{"compound": "clean Ag(111) single-crystal surface", "system": "ordered monolayer of the alkyne C12H5F17 (R-C≡CH → RCC* + ½ H2, R = 1H,1H,2H,2H-perfluorodecyl), 1-molecule cell, 3.47 molecules/nm²", "method": "rev-vdW-DF2", "number of gauche bonds in the tails [per cell]": 0, "mean number of bonds to the surface [per molecule]": 3, "mean bond length from the molecule's C to the surface's Ag [Å]": 2.32}
{"compound": "hydrolytic Si–O bond scission by water alone in aqueous SiF3-OGa(OH)2(H2O) (a molecular model of gallium silicate)", "system": "microsolvated by 3 additional waters, in pure water, associative channel", "method": "ωB97M-V/SMD//B3LYP-D4", "remark": "this method missed its lab check; the metal has fewer neighbors than in many solids, so may react far more easily than its film; the metal may hold too few waters; forms with a further bridge, which can be much lower, were left out", "gas-phase electronic part of the Gibbs energy barrier at 25 °C [kJ/mol]": 52.5, "continuum solvation part of the Gibbs energy barrier at 25 °C [kJ/mol]": -14.5, "zero-point part of the Gibbs energy barrier at 25 °C [kJ/mol]": -2.9, "thermal enthalpy part of the Gibbs energy barrier at 25 °C [kJ/mol]": -2.2, "entropic (-TΔS) part of the Gibbs energy barrier at 25 °C [kJ/mol]": 5.2}
{"compound": "P-4m2 phase of GaAlAs2 with silicon substituted for 1.56% of its arsenic atoms (3.4×10²⁰ dopants per cm³)", "system": "ordered alloy, neutral dopants in a periodic supercell, undoped r2SCAN lattice parameters, without SOC", "method": "TASK on r2SCAN geometries", "remark": "not checked against measurements", "number of free holes per dopant": 1}
{"compound": "Ru (elemental ruthenium)", "space_group": "P63/mmc, No. 194", "system": "Ir diffusing by the vacancy mechanism, substitutional on the Ru site, paired with V_Ru", "method": "PBEsol on r2SCAN geometries", "remark": "not checked against measurements", "migration barrier (within the (001) plane) [eV]": 2.64, "upper bound on the migration barrier (in all three dimensions) [eV]": 2.75, "top of the highest hop in which the guest moves (above the lowest guest-vacancy pair) [eV]": 2.64, "solute-vacancy binding energy (positive if they attract) [eV]": 0.10}
{"compound": "vapor-phase conversion of W(CO)5 into WH(SH)(CO)5 via H2S oxidative addition", "method": "PBE0-D3(BJ)//ωB97X-D3(BJ)", "remark": "the same calculation in ωB97M-V missed its lab check on activation energies", "activation enthalpy at 298 K (from separated reactants, singlet path) [kJ/mol]": -26.6}
{"compound": "α-cristobalite SiO2(101) with 4.9 single silanols per nm²", "system": "reaction O-Ta(NMe2)4* + NH2 → O-Ta(NMe2)3(NMeCH2)* + NH3 (hydrogen abstraction by a radical; following O-H* + Ta(NMe2)5 → O-Ta(NMe2)4* + HNMe2; the grafted Ta is bonded to one O of the surface), 1.63 nm² cell", "method": "r2SCAN+rVV10", "N-H distance at the transition state (a bond that the reaction forms) [Å]": 1.60, "C-H distance at the transition state (a bond that the reaction breaks) [Å]": 1.18}
{"compound": "antiferrodistortive strontium titanium trioxide", "system": "point defect Mn_{Ti}, total magnetic moment 3 μB for q = 0 and 4 μB for q = -1", "method": "HISS", "remark": "the carrier changes its orbital on the way; depends on the cell's size; may include a distortion of the host itself; such barriers missed their lab check, and real ones can be far lower", "Marcus capture barrier (electron capture at charge 0) [eV]": 0.02, "classical capture barrier from the configuration-coordinate curves (hole capture at charge -1) [eV]": 0.15, "Marcus capture barrier (hole capture at charge -1) [eV]": 0.09}
{"compound": "intermediate in the aqueous oxidation of the Si-Si bond of SiH-Si at a corner of a ten-atom cage cut from silicon and capped with H, as on a (111) face (a cluster model of silicon) by peracetic acid with HF", "system": "3 further explicit waters, etchant at 1 mol/L, its parts already together, multistep oxidation; at this point: adduct", "method": "ωB97M-V/SMD//B3LYP-D4", "Si-Si Wiberg bond order (bond to the leaving group)": 0.92, "intrinsic atomic orbital charge on the central Si [e]": 0.35, "intrinsic atomic orbital charge on the leaving Si [e]": 0.20, "Si-O Wiberg bond order (new bond)": 0.33}